Simulation summary

Crystal, Space group, Theory, Formation energy [eV per atom]
nickel tin antimonide NiSnSb, Pmn2₁, DFT-r2SCAN, -0.14
C₁₄H₂₀CuN₁₀O₈, P-1, r²SCAN+rVV10, -0.18
Ag-Au-In compound AgAu₅In₂, Pbam, DFT-r2SCAN, -0.13
Sr6MgAg2, Immm, DFT-r2SCAN, -0.14